V3MoO6 in R3 | WC (remark: doubtful: the result may owe much to the strain of another method's geometry) | D(E) averaged from about 0.4 eV below to about 0.4 eV above EF 0.577 states/eV per atom | spin polarization ratio near the Fermi energy 62.18 %
Ta3NbS8, sheet | DFT-LDA | D(E) averaged from about 0.4 eV below to about 0.4 eV above EF 0.611 states/eV per atom
C1b MnNiSb | PW91 | D(E) averaged from about 0.4 eV below to about 0.4 eV above EF 0.273 states/eV per atom | largest atomic spin magnetic moment 3.849 μB [experimental value: ordered moment 3.85 μB (half-Heusler, for Mn, spin moment only, XMCD sum rules)]
rock-salt TiN in Fm-3m | GGA-PBEsol | D(E) averaged from about 0.4 eV below to about 0.4 eV above EF 0.413 states/eV per atom
Ag4BiSbSr in R3m, Cd at the Ag position (next to 9 Ag, 1 Bi, 3 Sb and 1 Sr), 1 out of 16 | DFT-LDA | D(E) averaged from about 0.4 eV below to about 0.4 eV above EF 0.198 states/eV per atom
Hf3ZrN4 (hafnium zirconium nitride) in Pmmm | r2SCAN meta-GGA | D(E) averaged from about 0.4 eV below to about 0.4 eV above EF 0.292 states/eV per atom
Pt2GeSi in Pm | r2SCAN meta-GGA | D(E) averaged from about 0.4 eV below to about 0.4 eV above EF 0.252 states/eV per atom
zirconium carbosulfide MAX phase, P at the S position, 1 out of 8 | r2SCAN meta-GGA | D(E) averaged from about 0.4 eV below to about 0.4 eV above EF 0.215 states/eV per atom
intermetallic NiTi in P21/m, Ag at the Ni position, -1.5% equibiaxial strain parallel to (010), Ag doping level 8.33% | r2SCAN meta-GGA | D(E) averaged from about 0.4 eV below to about 0.4 eV above EF 0.780 states/eV per atom
Y2PCl3 in P4/mmm, neutral Y vacancy, 24-atom cell | GGA-PBEsol (remark: doubtful) | D(E) averaged from about 0.4 eV below to about 0.4 eV above EF 0.443 states/eV per atom
Th4AsP3 in Im-3m, Sn substituting for As, 1 in 4 | GGA-PBEsol | D(E) averaged from about 0.4 eV below to about 0.4 eV above EF 0.719 states/eV per atom
InGaTe2 in R-3m | SCAN | D(E) averaged from about 0.4 eV below to about 0.4 eV above EF 0.397 states/eV per atom
skutterudite iron triantimonide, Sn at the Sb position, 1 out of 24 | GGA-PBE | D(E) averaged from about 0.4 eV below to about 0.4 eV above EF 0.731 states/eV per atom | spin polarization ratio near the Fermi energy -58.31 % | total spin moment per cell 6.616 μB | largest atomic spin magnetic moment 1.002 μB
intermetallic Ag3In in Fmmm | GGA-PBEsol | D(E) averaged from about 0.4 eV below to about 0.4 eV above EF 0.284 states/eV per atom
BIn3N4 in P-43m | GGA-PBEsol (remark: doubtful) | D(E) averaged from about 0.4 eV below to about 0.4 eV above EF 0.024 states/eV per atom
SnPtSe4 in P-3m1 | vdW-DF-C09 | D(E) averaged from about 0.4 eV below to about 0.4 eV above EF 0.226 states/eV per atom